Within PET-OMat-S (machine-learned potential), Rb2PdCdHgCl8 (Cm) (remark: doubtful: the cell and its end members may not have kept one structure) is found to have a mixing energy relative to Rb2PdHg2Cl8 and Rb2PdCd2Cl8 in the C2/m structure of 4.241 meV/atom.